amorphous In-Ga-Zn oxide (In:Ga:Zn = 3:2:1), O atom (bonded to 1 In and 2 Ga; 3.16 Å from the defect) at an O vacancy (charge +2; the missing O was bonded to 1 In and 2 Ga; nearest metals In at 2.2 Å, Ga at 2.4 Å, Ga at 3.2 Å, In at 3.7 Å and Ga at 3.8 Å); LAK on r2SCAN geometries (remark: such values missed their lab check; a learned potential made the glass); ¹⁷O QCC (C_Q): 3.45 MHz
gas-phase protolysis Rh(EtCp)(chd) + N2H4 → Rh(NH2NH)(chd) + EtCpH, EtCpH: 1-ethylcyclopentadiene, chd: 1,3-cyclohexadiene; transition-state theory with Eckart tunneling on ωB97M-V//ωB97X-D3(BJ) (remark: this method missed its lab check on rates); log10 of the fraction of collisions leading to reaction at 100 °C (high-pressure limit): -28.1; log10 of the fraction of collisions leading to reaction at 200 °C (high-pressure limit): -23.2; log10 of the fraction of collisions leading to reaction at 300 °C (high-pressure limit): -20.1; log10 of the fraction of collisions leading to reaction at 400 °C (high-pressure limit): -17.9
the gas-phase dissociative electron attachment e⁻ + Se(OiPr)2 → Se(OiPr)⁻ + OiPr; B2GP-PLYP-D3(BJ)//ωB97X-D3(BJ) (remark: not checked against measurements); thermochemical reaction threshold ΔE(0 K): 0.73 eV
a-InGaZnO4 obtained at a quenching rate of 270 K ps⁻¹, O atom (neighbours Ga at 1.78 Å (which has 4 O), Ga at 1.95 Å (5 O), Ga at 1.96 Å (5 O)), sample 7, generated by quenching, no defect introduced, smeared by 1 eV, energy axis anchored to the peak position measured for ZnO; LAK with a full core hole on r2SCAN geometries (remark: not checked against measurements; a learned potential made the glass); σ_peak (O K-edge absorption, 1st of 4 peaks): 1.14 Mb; O K-edge XAS peak cross-section (peak 2 of 4): 0.78 Mb; O K-edge XANES intensity at the top of peak 3 of 4 (as a cross section): 0.64 Mb; O K-edge absorption cross section at the 4th of 4 peaks: 0.39 Mb
clean Mo(110), one impact of a neutral 5 eV Cl atom, incidence along the surface normal, lateral distance 0.87 Å to an Mo at the top and 0.84 Å to an Mo 2.1 Å below the top, slab temperature 0 K, at peak projectile force; r2SCAN+rVV10 on r2SCAN geometries (remark: not checked against measurements; one trajectory, not a mean); relative potential energy (reference: substrate at rest, projectile far from the surface): 1.30 eV
amorphous In-Ga-Zn-O (In:Ga:Zn = 2:3:1), Ga atom (with a share of the trapped electrons; neighbours O at 1.85, 1.87 and 2.06 Å; nearest metal Ga at 2.47 Å; 1.79 Å from the defect) at an O vacancy holding one H (charge -1; as H on metal; the missing O was bonded to 1 In, 2 Ga and 1 Zn; nearest metals Ga at 1.6 Å, Ga at 1.8 Å, Zn at 2.5 Å, In at 2.8 Å and Ga at 3.3 Å); r2SCAN ΔSCF (remark: not checked against measurements; a learned potential made the glass; metals trap two of the electrons, and in HSE06 such forms are almost never as stable as charge +1; without the cell's charged background, about 0.2 eV higher per unit of positive charge); Ga 2p core-level shift (CLS) from the mean Ga binding energy in the pristine film: -0.40 eV
GaAs [F-43m], ordered alloy with Si on 1 of 8 Ga sites, neutral Ga7SiAs8 cell of symmetry F-43m, in shear on (111) along [11-2], other stresses relaxed; RPBE (remark: not checked against measurements; another distortion may set in much earlier; earlier instabilities weren't tested); theoretical shear strength at the first true-stress peak: 4.55 GPa; critical engineering shear strain at the stress peak: 38.5 %; relative change in ideal shear strength τ_max vs. the pure host: -14.1 %
AlSb [F-43m], interstitial Cu, charge +1; GGA-PBEsol (remark: its small supercell probably lowers the symmetry; rough, as an atom is too loosely held to be harmonic); on-site IFC of Cu (softest axis): 0.8 eV/Å²; intermediate principal value of the onsite force-constant tensor Φ_ii of the copper atom: 4.7 eV/Å²; on-site spring constant k_max of copper in the direction of greatest stiffness: 4.9 eV/Å²
fluorinated wz-ZnO(10-10), 11.9 F nm⁻², ligand transfer F* + ZrCl4 → Cl* + ZrFCl3, which hands Cl to a top Zn atom (originally bonded to 4 F and 1 O), 1.34 nm² slab cell; transition-state theory on r2SCAN+rVV10 (remark: this method missed its lab check on barriers; a higher saddle may lie on the way; other bonds change too; the products lie above the transition state; the surface is metastable, as it has a lower form); base-10 logarithm of the forward rate constant in s⁻¹ at 150 °C, with the adsorbed state as the initial state: 9.1; base-10 logarithm of the forward rate constant in s⁻¹ at 250 °C, with the adsorbed state as the initial state: 9.9; base-10 logarithm of the forward rate constant in s⁻¹ at 350 °C, with the adsorbed state as the initial state: 10.5
CCCH2CH2CH(O)CO* fragmentation step giving CCCH2CH2CHO* + CO* on an Ir(100) slab; RPBE//rev-vdW-DF2 (remark: not checked against measurements); reaction energy with each species adsorbed separately: -1.18 eV
2H-MoS2 [P63/mmc], pair made of substitutional Re on the Mo site and the H interstitial, 2H polytype, at the measured lattice, charge 0, Cs symmetry, local vibrational mode: the highest of 3, mainly a stretch of S-H; r2SCAN meta-GGA (remark: the neighbours' giving way would lower it by roughly 1%); ν_anh(0→1) of the uncoupled mode: 2008 cm^-1; ν_anh(0→2): 3846 cm^-1; anharmonic fundamental ν_01 after H → D isotopic substitution: 1473 cm^-1; hydrogen-to-deuterium ratio of anharmonic vibrational wavenumbers: 1.363; relative anharmonic correction to the harmonic frequency: -7.8 %
(2×1)-reconstructed Si0.5Ge0.5(100) surface with each dimer atom terminated by one chlorine atom, etch step (*Si)SiCl3 → *SiCl + SiCl2(g) (SiCl2 leaving; once the site has reacted with 2 Cl2), reacting Si with initial Si–Cl 2.05, 2.05, 2.06 Å and Si–Si 2.46 Å, 2.06 Å and 2.46 Å bonds cleaved, 1.22 nm² supercell; rev-vdW-DF2//r2SCAN+rVV10 (remark: r2SCAN+rVV10 missed its lab check on barriers; includes the strain of a crowded layer; may include the relief of strain in an etched pit; one random arrangement of the alloy); reverse activation barrier with respect to the adsorbed final state: 0.07 eV